First-principles data

Measurements on MgGeO3 (ilmenite, R-3) at ambient pressure find a density of 4.97 g/cm³. HSE06 gives post-perovskite MgGeO3 (Cmcm) (at 2 GPa) an a-axis length of 2.796 angstrom, a unit-cell edge length b of 9.296 angstrom, a c-axis lattice parameter of 6.897 angstrom, a mass density of 5.370 g/cm³, an average nearest-neighbor distance of 1.920 angstrom and a distance from oxygen to the closest atom in its first coordination shell of 1.889 angstrom.

In the lab, ZnS (wurtzite, P63mc) at ambient pressure shows a density of 4 g/cm³. HSE06 gives zinc(II) sulfide (P3m1) (under 4 GPa) an a-axis length of 3.775 angstrom, a c-axis lattice parameter of 67.83 angstrom, a mass density of 4.253 g/cm³, an average nearest-neighbor distance of 2.312 angstrom, a distance from sulfur to the closest atom in its first coordination shell of 2.311 angstrom and a maximum distance from S to its first-shell neighbors of 2.315 angstrom.

PBEsol predicts that FeSr₂AsO₆ (I4/m) ((001)-layered antiferromagnetic order) has an a-axis length of 5.446 angstrom, a c-axis lattice parameter of 7.680 angstrom, a mass density of 5.861 g/cm³ and an average nearest-neighbor distance of 2.032 angstrom.

r2SCAN+D3(BJ) predicts that Sn₃S₃Se₂Te (P3m1) (biaxial ε_∥ = +1.6%, (0001) plane) has an a-axis length of 3.839 angstrom, a c-axis lattice parameter of 18.31 angstrom, a mass density of 5.242 g/cm³, an average nearest-neighbor distance of 2.685 angstrom, a distance from tellurium to the closest atom in its first coordination shell of 2.894 angstrom and a maximum distance from Te to its first-shell neighbors of 2.894 angstrom.

PBEsol gives MoCo₅Pt₆ intermetallic (Immm) an a-axis length of 3.764 angstrom, a unit-cell edge length b of 7.441 angstrom, a c-axis lattice parameter of 11.32 angstrom, a mass density of 16.36 g/cm³, an average nearest-neighbor distance of 2.628 angstrom and a distance from molybdenum to the closest atom in its first coordination shell of 2.631 angstrom.

r2SCAN predicts that SrBiFeNbO6 (R3) (-2.25% biaxial strain in the (0001) plane) has an a-axis length of 5.642 angstrom, a c-axis lattice parameter of 13.96 angstrom, a mass density of 7.008 g/cm³, an average nearest-neighbor distance of 2.051 angstrom, a distance from oxygen to the closest atom in its first coordination shell of 1.901 angstrom and a maximum distance from O to its first-shell neighbors of 2.139 angstrom.

r2SCAN predicts that Sn4S3Te (Cmmm) (at 2 GPa) has an a-axis length of 8.295 angstrom, a unit-cell edge length b of 11.77 angstrom, a c-axis lattice parameter of 4.177 angstrom, a mass density of 5.689 g/cm³, an average nearest-neighbor distance of 2.892 angstrom and a distance from tellurium to the closest atom in its first coordination shell of 3.041 angstrom.

r2SCAN predicts that Tl₄Cs₄Te₄SeS (P-1) (biaxial ε_∥ = -1.5%, (001) plane) has an a-axis length of 8.185 angstrom, a unit-cell edge length b of 8.522 angstrom, a c-axis lattice parameter of 9.939 angstrom, a mass density of 5.484 g/cm³, an average nearest-neighbor distance of 3.035 angstrom and a distance from sulfur to the closest atom in its first coordination shell of 2.635 angstrom.